* triclinic CuTiO3 (copper(II) titanate) [P-1], phosphorus incorporated on the oxygen sublattice (site 3 of 3), substitution level 1/18: r2SCAN+D3(BJ) net spin magnetic moment per cell 1 Bohr magnetons, maximum atom-resolved spin moment 0.387 Bohr magnetons
* monoclinic BaTiF5 [C2/c], neutral hydrogen interstitial, 42-atom host supercell: SCAN+rVV10 net spin magnetic moment per cell 5 Bohr magnetons, maximum atom-resolved spin moment 0.907 Bohr magnetons
* monoclinic Rb2AcYSe4 [P2/m], arsenic incorporated on the selenium sublattice (next to 2 Ac, 3 Rb and 1 Y), substitution level 1/16: GGA-PBEsol net spin magnetic moment per cell 0.999 Bohr magnetons, maximum atom-resolved spin moment 0.293 Bohr magnetons
* orthorhombic SiO2 (silicon(IV) oxide) [P2_12_12_1], lithium incorporated on the silicon sublattice (site 1 of 2), substitution level 1/8: r2SCAN+D3(BJ) net spin magnetic moment per cell 3 Bohr magnetons, maximum atom-resolved spin moment 0.684 Bohr magnetons
* monoclinic MgY2HfO6 [P2_1/c], neutral yttrium monovacancy, 40-atom host supercell: GGA-PBEsol net spin magnetic moment per cell 3 Bohr magnetons, maximum atom-resolved spin moment 0.472 Bohr magnetons
* BaZnO2 [Pnma], N substituting for O (3-fold site), 1 in 16: r2SCAN+D3(BJ)-ATM net spin magnetic moment per cell 1 Bohr magnetons, maximum atom-resolved spin moment 0.588 Bohr magnetons
* orthorhombic Cd3ZnS3Se [Amm2], manganese incorporated on the zinc sublattice, substitution level 1/4: r2SCAN meta-GGA net spin magnetic moment per cell 5 Bohr magnetons, maximum atom-resolved spin moment 4.426 Bohr magnetons
* Ni7Au2 [P-31m], neutral Au vacancy, 27-atom cell: r2SCAN meta-GGA (remark: doubtful) net spin magnetic moment per cell 16.79 Bohr magnetons
* Ba2LaTaO6 [R-3], Sr substituting for La, 1 in 4: OFR2 net spin magnetic moment per cell 0.999 Bohr magnetons, maximum atom-resolved spin moment 0.053 Bohr magnetons
* PdCl2 (palladium dichloride), neutral chlorine monovacancy in a sheet, 36-atom host supercell: GGA-PBEsol net spin magnetic moment per cell 1 Bohr magnetons, maximum atom-resolved spin moment 0.467 Bohr magnetons
* chalcopyrite GaAlAs2, neutral gallium antisite on the arsenic site, 40-atom host supercell: rMS-RPBEl net spin magnetic moment per cell 1.921 Bohr magnetons, maximum atom-resolved spin moment 0.296 Bohr magnetons
* ilmenite-type nickel titanium oxide, chlorine incorporated on the oxygen sublattice, substitution level 1/24: AM05+U (remark: not the ground state) net spin magnetic moment per cell 15 Bohr magnetons, maximum atom-resolved spin moment 1.769 Bohr magnetons
* cubic Mn2CoAl [F-43m], gold incorporated on the aluminum sublattice, substitution level 1/8: r2SCAN meta-GGA net spin magnetic moment per cell 62 Bohr magnetons, maximum atom-resolved spin moment 3.611 Bohr magnetons
* cubic perovskite strontium metasilicate, niobium incorporated on the strontium sublattice, substitution level 1/7: r2SCAN meta-GGA net spin magnetic moment per cell 2.97 Bohr magnetons, maximum atom-resolved spin moment 2.074 Bohr magnetons
* K4Ta3NbO12 [Im-3m], Zr substituting for Ta, 1 in 6: OFR2 (remark: doubtful) net spin magnetic moment per cell 0.317 Bohr magnetons, maximum atom-resolved spin moment 0.029 Bohr magnetons
* BaH4O2Br2 [C2/c], neutral H vacancy (site 2 of 2), 36-atom cell: GGA-PBEsol net spin magnetic moment per cell 1 Bohr magnetons, maximum atom-resolved spin moment 0.308 Bohr magnetons